DFT results

According to GGA-PBEsol, Si5C3 (P-43m) has a mean atomic volume of 12.5 Å³ per atom.
According to r²SCAN, Sn substituting for Sb in TiSb2 (I4/mcm) (1 in 16) has a length of lattice vector a of 6.724 Å, a unit-cell parameter c of 5.757 Å, an average of the 5 shortest interatomic distances from the doping site of 2.949 Å and a ΔV/V (per-atom volumes) of -0.060 %.
At the r²SCAN level, a (110) slab of tin(IV) oxide (I-42d) (film thickness 6.2 Å) shows a valence band maximum below the vacuum level of 8.08 eV. Experiment gives SnO2 (P42/mnm) an ionisation energy of 8.6 eV.
At the GGA-PBE level, germanium substituting for silicon (Ge_Si) in alpha-strontium disilicide (1 of 16 replaced) shows an energy of substitution of -0.08 eV.
At the r2SCAN+rVV10 level, a 2D sheet of ZrHfSSe2Te shows an E_vac − E_CBM of 4.95 eV.
At the PBE+D3(BJ) level, the (100) surface of GaAl2As3 (I-4m2) (10.1 Å film) shows an E_vac − E_CBM of 4.30 eV.
At the GGA-PBEsol level, a (010) slab of WNbSi4 (P21/m) (film thickness 4.6 Å) shows a workfunction of 4.29 eV.
According to r2SCAN+rVV10, costibite cobalt sulfoantimonide has a density of states N(E) averaged over approximately E_F ± 0.4 eV of 0.150 states/eV per atom.
At the WC level, a neutral interstitial hydrogen atom (H_i) in NbSrKPO6 (F-43m) (pure-element reservoirs, 40-atom supercell) (remark: doubtful: it includes the strain energy of another functional's geometry) shows an energy of formation of 1.64 eV.
At the GGA-PBEsol level, Cr2WSi6 (C222) shows a bulk modulus K of 217 GPa.
At the GGA-PBEsol level, Ti2AgNaRb2O6 (C2) shows a relative permittivity ε_r (electronic contribution, averaged over directions) of 4.008 and a n_∞ (orientational average) of 2.002.
At the HSE06@PBE level, a (11-20) slab of ilmenite sodium metaantimonate (R-3) (film thickness 8.0 Å) shows a valence band maximum below the vacuum level of 8.25 eV.
According to GGA-PBEsol, bismuth substituting for antimony (Bi_Sb) (site 1 of 2) in a sheet of GST-124 (1 of 8 replaced) (remark: doubtful) has an E_vac − E_CBM of 4.20 eV.
According to MACE-MPA-0 (machine-learned potential), a 2D sheet of Ga5InSe3S3 has a ΔE_mix vs. isostructural 2D In2SeS and 2D Ga2SeS of 8.285 meV per atom.
According to GGA-PBE, rhombohedral germanium(II) telluride has a calculated E_g (direct) of 0.744 eV.
According to r²SCAN, the (111) surface of diamond cubic Si (Fd-3m) (6.3 Å film, hydrogen-capped) has an E_vac − E_CBM of 3.41 eV.